Simulation summary

CdSiSb2 (I-42d) by r2SCAN+rVV10 => D_calc 5.33 g/cm3, energy relative to competing phases 79 meV per atom, atomization energy per atom 2.90 eV/atom